Calculations on V substituting for Mn (site 1 of 3) in MnGa in R-3m (1 in 13) with PBEsol (remark: doubtful) yield a substitution energy of -0.49 eV.